DFT results

Task: estimate the ωB97M-V//ωB97X-D3(BJ) result for the gas-phase dissociation Mn(OH)2⁻ → Mn(OH) + OH⁻ (remark: not checked against measurements).
Answer: energy of dissociation at 0 K 3.55 eV

Task: estimate the scalar-relativistic Hartree-Fock result for an isolated pair of neutral Mg and Co atoms (lowest electronic state found, relative to the separate atoms) (remark: not checked against measurements).
Answer: two-body interaction energy at 0.45 Å separation 879.9 eV, two-body interaction energy at 0.5 Å separation 647.7 eV, two-body interaction energy at 0.6 Å separation 376.2 eV, two-body interaction energy at 0.7 Å separation 233.4 eV, two-body interaction energy at 0.8 Å separation 146.8 eV and two-body interaction energy at 0.9 Å separation 91.35 eV

Q: What does BEEF-vdW on rescaled rev-vdW-DF2 geometries give for Ag_Si in Mo3Si(110) (Si termination, depth 3.2 Å) (remark: the same calculation in rev-vdW-DF2 missed its lab check on pure metals)?
A: The formation energy of substitutional Ag on the Si site (referenced to the elemental solids) is 2.78 eV.

Q: What does r2SCAN on HSE06 geometries give for O_{i} in 4H-SiC [P63mc] (4H polytype, charge -1, spin 1/2, about Cs symmetry, nucleus: O with 1 C at 1.41 Å and 2 Si at 1.63 to 2.01 Å, part of the defect, 1.63 Å from the atom with the most spin) (remark: this charge is never the stable one; probably depends on the cell's size)?
A: The oxygen-17 quadrupole coupling constant (QCC) is -8.69 MHz and the net spin within the atom's Voronoi cell is 0.009 electrons.

Q: What does r2SCAN give for an O vacancy in amorphous Ga-Zn oxide (Ga:Zn = 1:1) (mean over samples, Fermi level at the conduction band minimum, against ½O2) (remark: a learned potential made the glass; not checked against measurements)?
A: The ΔEf(min) + ΔEm(long-range) for charge state +2 is 4.52 eV.

Task: estimate the PBE0-D3(BJ)//ωB97X-D3(BJ) result for electron-impact ion-pair formation from gas-phase RuOCl3 giving RuCl3⁺ and O⁻ (remark: not checked against measurements).
Answer: thermochemical onset at 0 K 12.12 eV

Q: What does r2SCAN + Kubo-Greenwood on PBEsol geometries give for randomly placed V atoms on Si sites in VSi2 [P6222] (12.2 per 100 lattice sites, or 18% of the Si sites, atoms at rest, averaged over directions) (remark: not checked against measurements; the host has few or slow carriers, so it may be off severalfold)?
A: The residual (zero-temperature) resistivity is 209 uOhm cm and the residual electrical resistivity normalized by defect concentration is 17 μΩ cm per % of sites.

Q: What does PBEsol on HSE06 geometries give for Fe_{i} in α-Al2O3 (charge +3, spin 1/2, about Ci symmetry, nucleus: Al with 6 O at 1.80 to 2.10 Å, 2.85 Å from the atom with the most spin, mean of 2 alike, the lower in isotropic coupling's size of 2 such) (remark: the isotropic part lacks core polarization)?
A: The ²⁷Al isotropic hyperfine coupling constant is 3.12 MHz and the axial part b of the aluminum-27 hyperfine interaction (A∥ = A_iso + 2b) is 1.07 MHz.

Q: What does r2SCAN with HSE06 band edges give for Cr_{In} in Al7InN8 [Cm] (ordered alloy, chemical potentials referenced to the elemental phases) (remark: not checked against measurements)?
A: The defect formation energy at mid-gap is -1.10 eV and the favored charge state for the Fermi level at the gap center is 1 e.

Q: What does r2SCAN+rVV10 give for HfO2:Al,Si (P21/c monoclinic), Al on 12.5% and Si on 6.25% of cation sites, compensating vacancies on 3.12% of O sites (zero external stress, random alloy modelled by one Hf26Al4Si2O62 SQS)?
A: The ⟨ε^S⟩, static relative permittivity is 16.8, the ε_min^S (static, smallest principal value) is 14.9, the intermediate principal low-frequency dielectric constant at constant strain, ionic plus electronic is 17.2 and the greatest principal value of the static relative permittivity tensor at zero strain change is 18.3.

Q: What does r2SCAN with semicore states give for a Zn atom (bonded to 4 O at 1.93 to 2.20 Å) in non-crystalline Ga-Zn oxide of metal composition Ga:Zn = 1:2 (sample 2, generated by quenching, no defect introduced) (remark: such values missed their lab check; a learned potential made the glass)?
A: The ⁶⁷Zn quadrupole coupling C_Q (eQV_zz/h) is 31.7 MHz.

Q: What does HSE06 give for BaIn [Cmcm] (r2SCAN structure, axes c < a < b)?
A: The average Fermi velocity is 5.57 ×10⁵ m/s.

Task: estimate the HSE06 result for Nb_{Si} in β-Si3N4 (lowest formation energy configuration for each q) (remark: not checked against measurements).
Answer: P_min (q = +1, EF at VBM), lowest principal value of the elastic dipole tensor Pij (P > 0 for expansion) 10.1 eV, P2 (principal elastic dipole components ordered P1 ≤ P2 ≤ P3, positive = expansive), q = +1, EF = E_VBM 15.5 eV and maximum eigenvalue of the elastic dipole tensor Pij for q = +1 and EF = E_VBM (positive = expansive) 17.8 eV

Task: estimate the PBE0-D3(BJ)//ωB97X-D3(BJ) result for the appearance of Cl⁺ from gaseous MoCl2Br under electron impact (co-products: MoClBr + 2 e⁻) (remark: not checked against measurements).
Answer: thermochemical onset at 0 K 16.91 eV

Q: What does a collision-limit estimate on r2SCAN-D4//PBE0-D3(BJ) give for the gas-phase reaction WO2Cl2 → WOCl2 + O (remark: not checked against measurements; a ground state's spin is unsure)?
A: The log10(k∞,max/s⁻¹) at 200 °C is -59.1, the log10(k∞,max/s⁻¹) at 300 °C is -45.7 and the log10(k∞,max/s⁻¹) at 400 °C is -36.2.

Task: estimate the ωB97M-V//PBE0-D3(BJ) result for the gas-phase reaction LaCl3(C2H4) → LaCl3 + C2H4 (remark: not checked against measurements).
Answer: bond dissociation enthalpy at 298 K 61.8 kJ mol⁻¹, G(products) − G(reactants) at 298 K and 1 bar 28 kJ mol⁻¹, G(products) − G(reactants) at 500 K and 1 bar 3 kJ mol⁻¹ and G(products) − G(reactants) at 700 K and 1 bar -22 kJ mol⁻¹